First-principles data

rhombohedral SrNb$_{2}$O$_{5}$ [R3m, #160] was studied in DFT-r2SCAN, where its density ρ equals 5.85 g cm⁻³, its signed distance to the hull of all other phases (positive above) equals 58 meV per atom, its cohesive energy equals 6.58 eV atom⁻¹ and its density of states at the Fermi level equals 0.26 per eV per atom. Zn3Mn5O8 [I-43m] was studied in r2SCAN+U, where its density ρ equals 4.89 g cm⁻³ and its signed distance to the hull of all other phases (positive above) equals 19 meV per atom. Within r2SCAN+rVV10, IrAsO4 [P21/c] is found to have a density ρ of 9.21 g cm⁻³ and a cohesive energy of 4.76 eV atom⁻¹. Within r2SCAN+U+rVV10, orthorhombic Fe$_{3}$Sb$_{2}$O$_{4}$Br$_{4}$ [Cmce, #64] is found to have a density ρ of 4.68 g cm⁻³ and a signed distance to the hull of all other phases (positive above) of -2 meV per atom. trigonal Bi$_{2}$ZnFeTe$_{5}$ [P-3m1, #164] was studied in r2SCAN+rVV10, where its density ρ equals 7.09 g cm⁻³, its signed distance to the hull of all other phases (positive above) equals 87 meV per atom and its cohesive energy equals 2.89 eV atom⁻¹. Within r2SCAN+rVV10, Ga3Bi5 [I4/mmm] is found to have a density ρ of 9.31 g cm⁻³, a signed distance to the hull of all other phases (positive above) of 141 meV per atom, a cohesive energy of 2.59 eV atom⁻¹ and a density of states at the Fermi level of 0.49 per eV per atom. Within DFT-r2SCAN, orthorhombic CrAgAl$_{2}$ [Pmma, #51] is found to have a density ρ of 5.73 g cm⁻³, a signed distance to the hull of all other phases (positive above) of 53 meV per atom, a cohesive energy of 3.50 eV atom⁻¹ and a density of states at the Fermi level of 0.23 per eV per atom. rhombohedral Ni$_{3}$GeS$_{5}$ [R-3m, #166] was studied in r2SCAN+rVV10, where its density ρ equals 4.67 g cm⁻³ and its signed distance to the hull of all other phases (positive above) equals 13 meV per atom. orthorhombic Sb$_{2}$Te$_{3}$ [Pnma, #62] (no spin) was studied in r2SCAN+rVV10, where its density ρ equals 6.18 g cm⁻³ and its cohesive energy equals 2.72 eV atom⁻¹. In experiments on Sb2Te3 (R-3m), the density is 6.29 g/cm³ (solid at its melting point) and the cohesive energy is 2.53 eV per atom (heats of formation). Within r2SCAN+U+rVV10, monoclinic BiFe$_{3}$O$_{6}$ [Pm, #6] is found to have a density ρ of 5.85 g cm⁻³ and a signed distance to the hull of all other phases (positive above) of 78 meV per atom. Within r2SCAN+rVV10, RuVO5 [P21/c] is found to have a density ρ of 5.32 g cm⁻³, a signed distance to the hull of all other phases (positive above) of 41 meV per atom and a cohesive energy of 5.45 eV atom⁻¹. Within DFT-r2SCAN, trigonal WCu$_{3}$ [P-3, #147] is found to have a density ρ of 12.19 g cm⁻³, a signed distance to the hull of all other phases (positive above) of 66 meV per atom, a cohesive energy of 4.85 eV atom⁻¹ and a density of states at the Fermi level of 0.35 per eV per atom. Within DFT-r2SCAN, orthorhombic LiY$_{2}$O$_{3}$ [Cmmm, #65] is found to have a density ρ of 5.11 g cm⁻³, a signed distance to the hull of all other phases (positive above) of 160 meV per atom, a cohesive energy of 6.12 eV atom⁻¹ and a density of states at the Fermi level of 0.20 per eV per atom. Within r2SCAN+rVV10, Li2HgSnTe4 [Pmn2_1] is found to have a density ρ of 5.37 g cm⁻³, a signed distance to the hull of all other phases (positive above) of 6 meV per atom and a cohesive energy of 2.71 eV atom⁻¹. Within r2SCAN+rVV10, cubic Hg$_{6}$SiPo$_{4}$S$_{4}$ [F-43m, #216] is found to have a density ρ of 7.95 g cm⁻³, a signed distance to the hull of all other phases (positive above) of 106 meV per atom, a cohesive energy of 2.22 eV atom⁻¹ and a density of states at the Fermi level of 0.01 per eV per atom. Within r2SCAN+rVV10, AgSb3Te2 [P-3m1] is found to have a density ρ of 7.20 g cm⁻³, a signed distance to the hull of all other phases (positive above) of 48 meV per atom, a cohesive energy of 2.79 eV atom⁻¹ and a density of states at the Fermi level of 0.30 per eV per atom. orthorhombic PdGeAs$_{2}$ [Pbcn, #60] (no spin) was studied in r2SCAN+rVV10, where its density ρ equals 7.18 g cm⁻³, its cohesive energy equals 3.88 eV atom⁻¹ and its density of states at the Fermi level equals 0.114 per eV per atom. Within r2SCAN+rVV10, NiTiC12F6 [P-3] is found to have a density ρ of 3.02 g cm⁻³, a signed distance to the hull of all other phases (positive above) of 40 meV per atom, a cohesive energy of 6.61 eV atom⁻¹ and a density of states at the Fermi level of 0.09 per eV per atom. orthorhombic TaOsIr [Imm2, #44] was studied in DFT-r2SCAN, where its density ρ equals 20.34 g cm⁻³, its cohesive energy equals 7.94 eV atom⁻¹ and its density of states at the Fermi level equals 1.119 per eV per atom. Within DFT-r2SCAN, triclinic TiGe$_{3}$ [P-1, #2] is found to have a density ρ of 6.27 g cm⁻³, a signed distance to the hull of all other phases (positive above) of 109 meV per atom, a cohesive energy of 4.30 eV atom⁻¹ and a density of states at the Fermi level of 0.33 per eV per atom. Within r2SCAN+rVV10, monoclinic RhAs$_{4}$ [C2/c, #15] is found to have a density ρ of 6.72 g cm⁻³, a signed distance to the hull of all other phases (positive above) of 134 meV per atom, a cohesive energy of 3.88 eV atom⁻¹ and a density of states at the Fermi level of 0.30 per eV per atom. Within r2SCAN+U, NaGaCr2O4 [R3m] is found to have a density ρ of 4.85 g cm⁻³, a signed distance to the hull of all other phases (positive above) of 56 meV per atom and a density of states at the Fermi level of 0.04 per eV per atom. tetragonal Na$_{2}$Mg$_{3}$Pb$_{2}$ [P4$_{2}$/mcm, #132] was studied in DFT-r2SCAN, where its density ρ equals 4.93 g cm⁻³, its signed distance to the hull of all other phases (positive above) equals 21 meV per atom, its cohesive energy equals 2.05 eV atom⁻¹ and its density of states at the Fermi level equals 0.13 per eV per atom. Within DFT-r2SCAN, monoclinic Ba$_{2}$HfReN$_{5}$ [P2$_{1}$/c, #14] is found to have a density ρ of 7.51 g cm⁻³, a signed distance to the hull of all other phases (positive above) of 51 meV per atom and a cohesive energy of 5.72 eV atom⁻¹. Within r2SCAN+rVV10, Mg2TeSe [I-42d] is found to have a density ρ of 3.59 g cm⁻³, a signed distance to the hull of all other phases (positive above) of 22 meV per atom and a cohesive energy of 3.44 eV atom⁻¹. Within DFT-r2SCAN, triclinic AuScGeO$_{5}$ [P-1, #2] is found to have a density ρ of 6.24 g cm⁻³, a signed distance to the hull of all other phases (positive above) of 43 meV per atom and a cohesive energy of 5.10 eV atom⁻¹. NaMgScWO6 [R3] was studied in DFT-r2SCAN, where its density ρ equals 5.46 g cm⁻³, its signed distance to the hull of all other phases (positive above) equals 62 meV per atom and its cohesive energy equals 6.00 eV atom⁻¹. Within r2SCAN+rVV10, BiAl2Se5 [C2/m] is found to have a density ρ of 5.05 g cm⁻³, a signed distance to the hull of all other phases (positive above) of 101 meV per atom, a cohesive energy of 3.60 eV atom⁻¹ and a density of states at the Fermi level of 0.07 per eV per atom. clinopyroxene SrMnGe$_{2}$O$_{6}$ was studied in r2SCAN+U, where its density ρ equals 4.87 g cm⁻³ and its signed distance to the hull of all other phases (positive above) equals -19 meV per atom. Within r2SCAN+rVV10, monoclinic Bi$_{2}$CrS$_{4}$ [C2/m, #12] is found to have a density ρ of 6.22 g cm⁻³, a signed distance to the hull of all other phases (positive above) of 88 meV per atom, a cohesive energy of 3.59 eV atom⁻¹ and a density of states at the Fermi level of 0.08 per eV per atom. Within DFT-r2SCAN, tetragonal Fe$_{4}$CoB$_{3}$ [I4/mcm, #140] is found to have a density ρ of 7.35 g cm⁻³, a signed distance to the hull of all other phases (positive above) of 41 meV per atom, a cohesive energy of 5.46 eV atom⁻¹ and a density of states at the Fermi level of 0.66 per eV per atom. Within r2SCAN+U, ZrVO3 [R-3] is found to have a density ρ of 5.28 g cm⁻³ and a signed distance to the hull of all other phases (positive above) of 65 meV per atom.